Computed values

We ran MACE-MPA-0 (machine-learned potential) on GaYCO (R3̄m, No. 166) and found that its second-order elastic constant C44 is 62.80 GPa, its Hill-averaged Poisson ratio is 0.282, its speed of sound (longitudinal, polycrystalline) is 6.283 km s⁻¹, its transverse sound velocity vt of the polycrystalline aggregate is 3.461 km s⁻¹ and its θD from elastic constants is 480.5 K.

When LuYO₃ (Pnma, No. 62) (+1.5% biaxial strain in the (001) plane) is calculated with r2SCAN, the length of lattice vector a is 5.942 angstrom, the lattice constant b is 8.378 angstrom, the c-axis lattice parameter is 5.507 angstrom, the theoretical density is 7.556 g/cm^3, the average nearest-neighbor distance ⟨dNN⟩ is 2.196 angstrom and the min. Y–1NN distance is 2.228 angstrom.

When MoBr₆ (P3̄1m, No. 162) (at 3 GPa) is calculated with HSE06+D3(BJ), the computed energy gap is 0.45 eV.

We ran HSE06 on Pb₂FrF₅ (I4/mmm, No. 139) and found that its formation energy per atom is -2.44 eV/atom.

When LaPtGe2Si (I4mm) is calculated with rev-vdW-DF2, the bulk modulus K is 100 GPa.

We ran PBEsol on HfTaSi2C4 (P3m1) (remark: without LO-TO splitting) and found that its highest-frequency Γ mode without LO–TO splitting is 864 cm⁻¹.

We ran r2SCAN on IrTi₂Si₅ (C222, No. 21) and found that its theoretical density is 6.516 g/cm^3, its average nearest-neighbor distance ⟨dNN⟩ is 2.512 angstrom, its length of lattice vector a is 4.947 angstrom, its lattice constant b is 8.113 angstrom, its c-axis lattice parameter is 5.441 angstrom and its average distance from the Si site to its 12 nearest neighbors is 2.701 angstrom.

We ran LDA on ZrNiSi (C2/m) and found that its computed energy gap is 0.00 eV.

We ran PET-OMat-S (machine-learned potential) on CoCu₂Ba₂O₂Se₂ (I4/mmm, No. 139) (remark: doubtful: it relaxed to a cell whose proportions differ from the given one's by over 8%) and found that its lowest optical phonon frequency at Γ (imaginary shown as negative) is 25.06 cm⁻¹.

When SnGeO₄ (Pmmm, No. 47) is calculated with r²SCAN+D3(BJ)-ATM, the formation energy per atom is -1.80 eV/atom.

We ran LDA on CaPtP (P-6m2) and found that its formation energy per atom is -1.20 eV/atom.

We ran HSE06 on AgBa₂P (R3m, No. 160) and found that its computed energy gap is 1.24 eV.

We ran HSE06 on NiMg₂O₃ (Immm, No. 71) (-1.5% uniaxial strain along [100]) and found that its computed energy gap is 5.25 eV.

We ran r2SCAN on niobium monoxide (NbO) (Pm3̄m, No. 221) (-1% uniaxial strain along [111]) and found that its electronic density of states near the Fermi level (within about 0.2 eV) is 0.333 states/eV per atom, its direction-averaged Drude plasma frequency is 5.376 eV, its in-plane Drude plasma frequency is 5.342 eV, its free-carrier plasma energy in the c direction is 5.444 eV, its product of resistivity and electron mean free path, averaged over directions is 11.12 10⁻¹⁶ Ω m² and its (ρλ)_ab is 11.23 10⁻¹⁶ Ω m².

We ran PBEsol on InWO₄ (C2/m, No. 12) and found that its formation energy per atom is -1.90 eV/atom.

When Mo₂ZrSiC₄ (P3m1, No. 156) is calculated with TM, the computed energy gap is 0.00 eV.

We ran r2SCAN on Mg2HfZr3In6 (I4mm) (remark: without LO-TO splitting) and found that its highest-frequency Γ mode without LO–TO splitting is 229 cm⁻¹.

When Mg2Si2PSb2As (C2) is calculated with PBEsol (remark: doubtful), the static dielectric constant ε0 is 14.2.

When Zr₂Hf₂O (P3̄m1, No. 164) is calculated with SevenNet-l3i5 (machine-learned potential) (remark: doubtful: the cell is unstable against strain in DFT), the bulk modulus K is 151 GPa.

We ran HSE06 on YLa₃O (Pm3̄m, No. 221) and found that its electronic density of states near the Fermi level (within about 0.4 eV) is 0.754 states/eV per atom, its maximum zone-centre phonon frequency ω_max of the modelled cell is 259.6 cm⁻¹ and its La₄O–Y₄O mixing energy (Pm3̄m endmembers as reference) is -56.58 meV per atom.

We ran PBEsol on ZnRbSbI₆ (P312, No. 149) and found that its formation energy per atom is -0.82 eV/atom.

When scandium(III) sulfide (Sc₂S₃) (R3̄c, No. 167) (+1.6% biaxial strain in the (11-20) plane) is calculated with PBEsol (remark: without LO-TO splitting), the highest-frequency Γ mode without LO–TO splitting is 337 cm⁻¹.

When Ga₃In₃Y₂As₈ (P3m1, No. 156) is calculated with HSE06, the computed energy gap is 0.60 eV.

When B₄P₃Sb (Amm2, No. 38) (+1.5% uniaxial strain along [100], other dimensions held) is calculated with r2SCAN, the strain energy per atom is 2.998 meV per atom and the uniaxial stress (+ tensile, − compressive) is 4.943 GPa.

When InGa3PAs3 (R3m) is calculated with r²SCAN+rVV10, the computed direct gap Eg,dir is 0.522 eV.

When Al₂AgPtTi₂ (P6̄m2, No. 187) is calculated with PET-OMAD-S (machine-learned potential), the second-order elastic constant C44 is 32.50 GPa, the Hill-averaged Poisson ratio is 0.342, the speed of sound (longitudinal, polycrystalline) is 5.021 km s⁻¹, the transverse sound velocity vt of the polycrystalline aggregate is 2.459 km s⁻¹ and the θD from elastic constants is 330.2 K.

When InHg₂AgS₄ (I4̄2m, No. 121) is calculated with PBEsol, the formation energy per atom is -0.32 eV/atom.

When CaC2N2Se2 (C2/c) is calculated with HSE06, the theoretical density is 3.061 g/cm^3, the average nearest-neighbor distance ⟨dNN⟩ is 1.542 angstrom, the length of lattice vector a is 10.41 angstrom, the lattice constant b is 6.546 angstrom, the c-axis lattice parameter is 7.962 angstrom and the angle β between the conventional lattice vectors a and c is 89.60 deg.

We ran r2SCAN on Zn₃MnSe₄ (P4̄3m, No. 215) and found that its effective mass of electrons is 0.16 m_0.

When Fe5MoGe2 (P-4m2) is calculated with r²SCAN+rVV10, the electronic density of states near the Fermi level (within about 0.4 eV) is 0.605 states/eV per atom, the spin polarisation in the vicinity of the Fermi level is 0.96 % and the maximum site-projected spin moment is 2.832 Bohr magnetons.

When Ir₄ZrHf₃Ca₂ (C222, No. 21) is calculated with PBEsol, the cell volume per atom is 21.6 Å³/atom.

We ran TASK on AuKSe (Pnma, No. 62) and found that its effective mass of electrons is 0.53 m_0.